Be$_4$B$_6$O$_{12}$Se (I$\bar{4}$3m) / r2SCAN shifted to the HSE06 gap / long-wavelength refractive index 1.76 / electronic contribution to the dielectric constant 3.08 / refractive index n (λ = 589 nm) 1.77 / reciprocal dispersive power 73 / photon energy hν at the 1 per micron onset of direct absorption 8.51 eV / calculated onset–gap separation (E$_{onset}$ − E$_{gap}$) 0.02 eV
ordered Na$_{0.5}$Li$_{0.5}$YF$_4$ (Cmcm) / r2SCAN shifted to the HSE06 gap / long-wavelength refractive index 1.47 / electronic contribution to the dielectric constant 2.15 / refractive index n (λ = 589 nm) 1.47 / birefringence Δn at long wavelengths 0.002 / birefringence (λ = 589 nm) 0.002 / reciprocal dispersive power 100
PaSbH$_2$ (R$\bar{3}$m) / r2SCAN shifted to the HSE06 gap / long-wavelength refractive index 5.46 / electronic contribution to the dielectric constant 29.8 / refractive index n (λ = 589 nm) 3.56 / birefringence Δn at long wavelengths 1.297 / birefringence (λ = 589 nm) 0.421 / photon energy hν at the 1 per micron onset of direct absorption 0.56 eV
PuBaLiTe$_3$ (Cmcm) / r2SCAN+rVV10 shifted to the HSE06 gap / long-wavelength refractive index 2.51 / electronic contribution to the dielectric constant 6.29 / refractive index n (λ = 589 nm) 2.73 / birefringence Δn at long wavelengths 0.133 / birefringence (λ = 589 nm) 0.219 / photon energy hν at the 1 per micron onset of direct absorption 2.27 eV
FeMnTlCl$_6$ (P312) / r2SCAN+U+rVV10 shifted to the HSE06 gap / long-wavelength refractive index 1.96 / electronic contribution to the dielectric constant 3.84 / refractive index n (λ = 589 nm) 2.23 / birefringence Δn at long wavelengths 0.000 / birefringence (λ = 589 nm) 0.035 / photon energy hν at the 1 per micron onset of direct absorption 2.10 eV
C8H12N2O4 (P-1) / r2SCAN+rVV10 shifted to the HSE06 gap / long-wavelength refractive index 1.62 / electronic contribution to the dielectric constant 2.63 / refractive index n (λ = 589 nm) 1.64 / birefringence Δn at long wavelengths 0.098 / birefringence (λ = 589 nm) 0.101 / reciprocal dispersive power 40
Cd$_2$K$_3$Cl$_2$F$_5$ (I4/mmm) / r2SCAN shifted to the HSE06 gap / long-wavelength refractive index 1.55 / electronic contribution to the dielectric constant 2.40 / refractive index n (λ = 589 nm) 1.56 / birefringence Δn at long wavelengths 0.037 / birefringence (λ = 589 nm) 0.041 / reciprocal dispersive power 55
PaLaSe$_4$ (P4/mmm) / r2SCAN+rVV10 shifted to the HSE06 gap / long-wavelength refractive index 3.12 / electronic contribution to the dielectric constant 9.72 / refractive index n (λ = 589 nm) 3.93 / birefringence Δn at long wavelengths 0.114 / birefringence (λ = 589 nm) 0.068 / photon energy hν at the 1 per micron onset of direct absorption 1.36 eV
Ca4BiSbO (I4mm) / r2SCAN+rVV10 shifted to the HSE06 gap / long-wavelength refractive index 2.83 / electronic contribution to the dielectric constant 8.02 / refractive index n (λ = 589 nm) 3.38 / birefringence Δn at long wavelengths 0.092 / birefringence (λ = 589 nm) 0.205 / photon energy hν at the 1 per micron onset of direct absorption 1.80 eV
UZnSbO$_6$ (P$\bar{3}$1c) / r2SCAN+U shifted to the HSE06 gap / long-wavelength refractive index 2.06 / electronic contribution to the dielectric constant 4.26 / refractive index n (λ = 589 nm) 2.11 / birefringence Δn at long wavelengths 0.000 / birefringence (λ = 589 nm) 0.003 / reciprocal dispersive power 29
C$_{11}$H$_{11}$N$_3$ (C2) / r2SCAN+rVV10 shifted to the HSE06 gap / long-wavelength refractive index 1.97 / electronic contribution to the dielectric constant 3.89 / refractive index n (λ = 589 nm) 2.18 / birefringence Δn at long wavelengths 0.656 / birefringence (λ = 589 nm) 0.997 / reciprocal dispersive power 3.9
Pt$_2$Cs$_3$O$_4$ (Cmcm) / r2SCAN shifted to the HSE06 gap / long-wavelength refractive index 2.60 / electronic contribution to the dielectric constant 6.77 / refractive index n (λ = 589 nm) 1.44 / birefringence Δn at long wavelengths 1.401 / birefringence (λ = 589 nm) 2.164 / photon energy hν at the 1 per micron onset of direct absorption 1.12 eV
OsCuAcO$_6$ (P1) / r2SCAN shifted to the HSE06 gap / long-wavelength refractive index 2.81 / electronic contribution to the dielectric constant 7.88 / refractive index n (λ = 589 nm) 2.64 / birefringence Δn at long wavelengths 0.581 / birefringence (λ = 589 nm) 1.177 / photon energy hν at the 1 per micron onset of direct absorption 1.28 eV
FeAs$_3$O$_9$ (Cc) / r2SCAN+U shifted to the HSE06 gap / long-wavelength refractive index 1.80 / electronic contribution to the dielectric constant 3.23 / refractive index n (λ = 589 nm) 1.84 / birefringence Δn at long wavelengths 0.033 / birefringence (λ = 589 nm) 0.035 / reciprocal dispersive power 28
CeAgNa$_2$Br$_6$ (C2) / r2SCAN+U shifted to the HSE06 gap / long-wavelength refractive index 1.72 / electronic contribution to the dielectric constant 2.95 / refractive index n (λ = 589 nm) 1.74 / birefringence Δn at long wavelengths 0.015 / birefringence (λ = 589 nm) 0.015 / reciprocal dispersive power 44
ThPo$_2$ (P$\bar{3}$m1) / r2SCAN+rVV10 shifted to the HSE06 gap / long-wavelength refractive index 3.10 / electronic contribution to the dielectric constant 9.63 / refractive index n (λ = 589 nm) 4.25 / birefringence Δn at long wavelengths 0.365 / birefringence (λ = 589 nm) 1.343 / photon energy hν at the 1 per micron onset of direct absorption 1.86 eV